Calculations on Cs2TlNi2F7 in No. 139 with r2SCAN+U yield an n-type DOS effective mass of 6.1 m_e, a CB effective density of states at room temperature of 3.8e+20 per cm³, a separation between the lowest conduction band and the next one of the same spin of 0.00 eV, an effective mass (holes) of 2.3 m_e, a valence-band density-of-states effective mass of 5.2 m_e and an effective density of states in the valence band at room temperature of 3e+20 per cm³.
Calculations on LaLuO3 in No. 62 with r²SCAN yield an n-type DOS effective mass of 3.3 m_e, a CB effective density of states at room temperature of 1.5e+20 per cm³, a spacing of the two lowest CBs of 0.12 eV, an effective mass (holes) of 2.0 m_e, a valence-band density-of-states effective mass of 3.0 m_e and an effective density of states in the valence band at room temperature of 1.3e+20 per cm³.
With r2SCAN+U, we obtain for Na2VF5 in No. 15 an n-type DOS effective mass of 38 m_e, a CB effective density of states at room temperature of 5.9e+21 per cm³, a separation between the lowest conduction band and the next one of the same spin of 1.22 eV, a valence-band density-of-states effective mass of 33 m_e, an effective density of states in the valence band at room temperature of 4.7e+21 per cm³ and a splitting between the top valence band and the next same-spin band of 0.06 eV.
With r²SCAN, we obtain for YCuO3 in No. 57 an n-type DOS effective mass of 9.5 m_e, a CB effective density of states at room temperature of 7.4e+20 per cm³, a spacing of the two lowest CBs of 0.00 eV, an effective mass (holes) of 1.5 m_e, a valence-band density-of-states effective mass of 2.4 m_e and an effective density of states in the valence band at room temperature of 9.3e+19 per cm³.
With r²SCAN, we obtain for AgRuTeO6 in No. 163 an n-type DOS effective mass of 3.9 m_e, a CB effective density of states at room temperature of 1.9e+20 per cm³, a separation between the lowest conduction band and the next one of the same spin of 0.00 eV, an effective mass (holes) of 2.2 m_e, a valence-band density-of-states effective mass of 2.7 m_e and an effective density of states in the valence band at room temperature of 1.1e+20 per cm³.
Calculations on ScTaO4 in No. 15 with r²SCAN yield an n-type DOS effective mass of 2.4 m_e, a CB effective density of states at room temperature of 9.5e+19 per cm³, a spacing of the two lowest CBs of 0.00 eV, an effective mass (holes) of 2.7 m_e, a valence-band density-of-states effective mass of 5.4 m_e and an effective density of states in the valence band at room temperature of 3.2e+20 per cm³.
With r2SCAN+U+rVV10, we obtain for KBiVCl6 in P-31c an n-type DOS effective mass of 3.1 m_e, a CB effective density of states at room temperature of 1.4e+20 per cm³, a separation between the lowest conduction band and the next one of the same spin of 0.00 eV, an exchange splitting between the conduction band minima of the two spin channels of 0.04 eV, an effective mass (holes) of 17 m_e and a valence-band density-of-states effective mass of 6.0 m_e.
With r²SCAN, we obtain for Na2Ba2UO2S4 in No. 2 an n-type DOS effective mass of 22 m_e, a CB effective density of states at room temperature of 2.5e+21 per cm³, a spacing of the two lowest CBs of 0.21 eV, an effective mass (holes) of 3.1 m_e, a valence-band density-of-states effective mass of 3.5 m_e and an effective density of states in the valence band at room temperature of 1.7e+20 per cm³.
With r2SCAN+rVV10, we obtain for LiGeF3 in No. 148 an n-type DOS effective mass of 4.7 m_e, a CB effective density of states at room temperature of 2.5e+20 per cm³, a spacing of the two lowest CBs of 1.40 eV, an effective mass (holes) of 1.3 m_e, a valence-band density-of-states effective mass of 1.2 m_e and an effective density of states in the valence band at room temperature of 3.5e+19 per cm³.
With r²SCAN, we obtain for ZnWO3F2 in No. 63 an n-type DOS effective mass of 1.8 m_e, a CB effective density of states at room temperature of 6e+19 per cm³, a spacing of the two lowest CBs of 0.03 eV, an effective mass (holes) of 4.5 m_e, a valence-band density-of-states effective mass of 7.0 m_e and an effective density of states in the valence band at room temperature of 4.6e+20 per cm³.
With r²SCAN, we obtain for Ba2AgTaO6 in No. 225 an n-type DOS effective mass of 7.1 m_e, a CB effective density of states at room temperature of 4.7e+20 per cm³, a separation between the lowest conduction band and the next one of the same spin of 0.00 eV, an effective mass (holes) of 0.43 m_e, a valence-band density-of-states effective mass of 2.8 m_e and an effective density of states in the valence band at room temperature of 1.2e+20 per cm³.
With r²SCAN, we obtain for Na2Li2CeO4 in No. 12 an n-type DOS effective mass of 20 m_e, a CB effective density of states at room temperature of 2.3e+21 per cm³, a spacing of the two lowest CBs of 0.19 eV, an effective mass (holes) of 4.3 m_e, a valence-band density-of-states effective mass of 7.0 m_e and an effective density of states in the valence band at room temperature of 4.6e+20 per cm³.